Simulation summary

hexagonal La2O3 (P-3m1), -1% uniaxial strain along [0001] by PBE+D3(BJ) => energy difference ΔE with respect to the unstrained lattice 0.452 meV/atom, axial stress under uniaxial loading (tensile positive) -0.893 GPa
BaFe₄O₇Y (P1) by r²SCAN => largest local spin magnetic moment μ_spin 3.880 μ_B
cubic HfO₂ (Fm3̄m) by PBEsol => crystallographic density Dx 10.93 g/cm³, average nearest-neighbor distance ⟨dNN⟩ 2.182 Å, length of lattice vector a 5.039 Å, shortest interatomic distance involving Hf 2.182 Å [expt.: density 10.43 g/cm³ (cubic), a = 5.12 Å (fluorite)]
Hf2Ni2Sn (P4/mbm), -1% uniaxial strain along [001] by PBE => average transverse strain 0.355 %
Fe₂MnNi₈Pd (P4mm) by vdW-DF-cx (remark: doubtful: it includes the strain energy of another functional's geometry) => formation energy -0.06 eV atom⁻¹
SnSiO4 (F-43m) by PBE => formation energy -1.94 eV atom⁻¹
NbS₂Te₂Zr, freestanding sheet, +1.2% in-plane biaxial strain by r2SCAN+rVV10 => work function 4.93 eV
FeNb₂O₇Pb (Cmc2₁) by PBE+U => largest local spin magnetic moment μ_spin 3.730 μ_B
Ge9Si7 (Pm), +1.2% biaxial strain in the (100) plane by GFN1-xTB (tight binding) (remark: doubtful: the gap is so narrow that the bands may be crossed or inverted) => computed lowest direct band-gap energy E_dir 0.147 eV
PdNiGeSi (Pm) by MACE-MPA-0 (machine-learned potential) => volume 14.2 Å^3/atom
CCaN₂ (R3̄m), (0001)-plane biaxial strain: +1% by PBEsol => computed band-gap energy 3.43 eV
NaCl-type AgF by PBE+D3 (remark: doubtful) => electronic DOS in a window of about ±0.2 eV centered on the Fermi energy 0.165 states/eV per atom